DFT (PBEsol) gives Al2PSb (R3m) a minimum optical phonon frequency ω_min at the Γ point (imaginary modes negative) of 41.38 1/cm.

HSE06 hybrid DFT gives B2NP (#160) a theoretical smallest direct gap of 2.384 eV.

DFT (PBEsol) predicts that Hf3ZrIn2 (P-3m1) has an isotropic aggregate VP of 4.046 km s⁻¹, a transverse acoustic velocity vT in polycrystalline form of 2.154 km s⁻¹ and a Debye temperature from elastic wave velocities of 259.1 K.

DFT (PBEsol) predicts that the cobalt bismuth sulfide CoBiS (#31) (+0.75% biaxial strain in the (010) plane) has a V/N of 17.7 Å³/atom.

r2SCAN meta-GGA predicts that the calcium gold antimonide CaAuSb (#186) (+1.2% uniaxial strain along [1-100]) has a minimum optical phonon frequency ω_min at the Γ point (imaginary modes negative) of 45.82 1/cm.

HSE06 hybrid DFT gives ZrRhPdCu intermetallic (#47) a transverse acoustic velocity vT in polycrystalline form of 2.857 km s⁻¹ and a Debye temperature from elastic wave velocities of 385.1 K.

mBEEF predicts that Ba4SbTe2Cl (#139) has a V/N of 43.2 Å³/atom.

PET-OMat-S (machine-learned potential) predicts that the magnesium zinc tin arsenide MgZnSn2As4 (#82) (+2% biaxial strain in the (100) plane) (remark: without LO-TO splitting) has a highest optical phonon frequency at Γ of 282 1/cm.

r2SCAN meta-GGA gives Ag2Ru5 intermetallic (#139) (on the lattice of Ag2Cu5) a DOS near EF (about ±0.2 eV) of 0.886 states/eV per atom.

r2SCAN meta-GGA gives the ruthenium boride RuB2 (#59) (-0.5% biaxial strain in the (100) plane) (remark: without LO-TO splitting) a highest optical phonon frequency at Γ of 836 1/cm.

HSE06 hybrid DFT predicts that Rb2Mg2PSb (#99) has a theoretical Eg of 1.71 eV.

r2SCAN meta-GGA gives YAlCO (#186) a ΔEf of -1.88 eV atom⁻¹.